crystal, space group, system, method, result
Au2 Ga2 Hf1 La1, "P-6m2, No. 187", -, r2SCAN, Im ε_inter at ħω = 0.5 eV 41; Im ε_inter at ħω = 0.75 eV 23; Im ε_inter at ħω = 1 eV 21; Im ε_inter at ħω = 1.25 eV 27; Im ε_inter at ħω = 1.5 eV 24; Im ε_inter at ħω = 2 eV 15
Ca1 Cu4 Ge2, "R-3m, No. 166", -, r2SCAN, formation energy per atom -0.2 eV/atom
C13H15N5O2S, "P-1, No. 2", -, r2SCAN+rVV10, effective hole mass along a direction 24° from the a axis 6.4 m0; hole effective mass at 20° from the normal to the ac plane 24 m0; hole effective mass at 14° from the c* axis 31 m0
C6H11Cl5OZr, P-1, -, r2SCAN+rVV10, calculated lowest direct bandgap 3.84 eV
As1 Cs2 Tl1, "Amm2, No. 38", -, r2SCAN+rVV10, ΔE(VB1–VB2) 0.43 eV
Dy4 S4 Te3, "C2/m, No. 12", -, r2SCAN+rVV10 shifted to the HSE06 gap, zero-frequency electronic refractive index 2.78; ion-clamped dielectric constant 7.75; n at 589 nm 3.42; Δn (long-wavelength limit) 0.405; birefringence at 589 nm 1.405; direct absorption onset at α = 1 μm⁻¹ 2.09 eV
Cs2PuBr4F2, C2/m, -, r2SCAN+rVV10, minimum plutonium–fluorine bond distance d_min 2.08 Å; minimum plutonium–bromine bond distance d_min 2.79 Å; minimum cesium–fluorine bond distance d_min 3.02 Å
Al2 B2 Ca1 O7, "R-3c, No. 167", -, r2SCAN, pressure derivative of the band gap 32.7 meV/GPa; calculated V(dE_g/dV) -3.57 eV; calculated logarithmic volume derivative of the minimum direct bandgap -3.57 eV; K 109 GPa
Cu1 Ti1 V1, "P4/nmm, No. 129", -, r2SCAN, modulus of rigidity (G) 62.2 GPa; Young's modulus (Y) 160 GPa; ν 0.29; calculated density 6.42 g/cm^3; K 127 GPa; universal elastic anisotropy (AU) 0.30
Cu12ZnAl3, P4/mmm, -, r2SCAN, atomic volume 12 Å^3/atom
AgAuSb, F-43m, -, r2SCAN, bare intraband plasma frequency ħω_p 6.15 eV; lowest plasmon frequency 11.70 eV; plasmonic figure of merit −ε′/ε″ at 633 nm 0.22; solar absorptivity of the opaque material 41 %; visible light transmittance of a 10 nm film 43 %; average imaginary part of the interband relative permittivity (800–2500 nm) 13
BaCu2BSe4, I-42m, -, r2SCAN, C11 103 GPa; C12 65.1 GPa; C13 44.4 GPa; C33 67.1 GPa; C44 21.5 GPa; C66 42.0 GPa
Co1 Pt1 Rh1, "C2/m, No. 12", -, r2SCAN, μ_0M_s 0.98 T; spin polarization at the Fermi level -43 %
Pb3Ga3SbSi2O14, P321, -, HSE06, calculated VBM–CBM gap 4.2 eV
Br5 Rb1 V1, "Imm2, No. 44", -, r2SCAN+U+rVV10, atomic volume 40 Å^3/atom
Nb3 V1, "Cmcm, No. 63", -, r2SCAN, atomic volume 17 Å^3/atom
Ge1 Ir2 Mg1, "Cmcm, No. 63", 193Ir Mössbauer effect, r2SCAN, Ir isomer shift relative to Ir metal -0.75 mm/s
La6 Ru1 Sn2, "P-62m, No. 189", -, r2SCAN, magnetic moment per atom 0.1 μB per atom
Ba1 Mg6 Zn6, "Immm, No. 71", -, r2SCAN, C44 35.3 GPa; C55 35.1 GPa; C66 29.6 GPa
Cs2Au2Hg, C2/c, -, r2SCAN shifted to the HSE06 gap with spin–orbit coupling, zero-frequency electronic refractive index 3.56; ion-clamped dielectric constant 12.7; n at 589 nm 2.54; Δn (long-wavelength limit) 0.627; birefringence at 589 nm 0.805; direct absorption onset at α = 1 μm⁻¹ 0.60 eV
Au1 Mg4 Pd5, "P4/mmm, No. 123", -, r2SCAN, color coordinate L* 82; CIE a* 2; b* 7; C* 7
Ir2 Sc4 Zn1, "R-3m, No. 166", -, r2SCAN, formation energy per atom -0.8 eV/atom
Nb8 Sn1, "I4/mmm, No. 139", -, r2SCAN, nearest-neighbour Nb–Nb distance 2.79 Å; minimum niobium–tin bond distance d_min 2.93 Å
La5 Sc1, "R32, No. 155", -, r2SCAN, formation energy per atom 0.0 eV/atom
F1 P1 Si1, "R3m, No. 160", -, r2SCAN+rVV10, Bader partial charge averaged over Si sites 2.51 e; Bader partial charge averaged over P sites -1.62 e; Bader partial charge averaged over F sites -0.89 e
Ga2 La1 Ni2 Sc1, "P-3m1, No. 164", -, r2SCAN, absolute value of the nuclear quadrupole coupling constant of scandium 9.53 MHz; highest NQR transition frequency for Sc 2.04 MHz; EFG tensor eigenvalue Vzz for Ni 5.10 ×10²¹ V/m²; quadrupole asymmetry parameter for nickel 0.00; absolute value of the nuclear quadrupole coupling constant of nickel 20.0 MHz; highest NQR transition frequency for Ni 10.0 MHz
Eu1 Ge2 O7 Th1, "C2, No. 5", -, r2SCAN, oxygen 2p density of states at the Fermi energy per eV per oxygen atom 0.001
Ge5 La5 Ni2, "C2/m, No. 12", -, r2SCAN, occupation n_5d per La atom 2.1; La 5d-band center vs. EF (occupied states) -2.12 eV; occupation n_4f per La atom 0.2; La 4f-band center vs. EF (occupied states) -1.22 eV; occupation n_3d per Ni atom 8.9; Ni 3d-band center vs. EF (occupied states) -1.73 eV
Bi1 C2 Sc4 Si1, "P-6m2, No. 187", -, r2SCAN, Im ε_inter at ħω = 3 eV 10; Im ε_inter at ħω = 5 eV 8.4
F6 In1 Ta1, "R-3m, No. 166", -, r2SCAN, occupation n_2p per F atom 5.5; F 2p-band center vs. VBM (occupied states) -4.17 eV
MnTiF6·6H2O, "R-3, No. 148", -, r2SCAN+U+rVV10, occupation n_3d per Mn atom 5.2; Mn 3d-band center vs. VBM (occupied states) -1.67 eV; occupation n_3d per Ti atom 1.7; Ti 3d-band center vs. VBM (occupied states) -5.96 eV; occupation n_2p per O atom 5.1; O 2p-band center vs. VBM (occupied states) -5.09 eV
Ni3 Ru1 Y2, "R-3m, No. 166", -, r2SCAN, "bare intraband plasma frequency ħω_p 3.39 eV; minimum principal-axis bare plasma energy ħω_p,min 3.30 eV; lowest plasmon frequency 11.38 eV; plasmonic figure of merit −ε′/ε″ at 633 nm 0.20; solar absorptivity of the opaque material 37 %; visible light transmittance of a 10 nm film 21 %"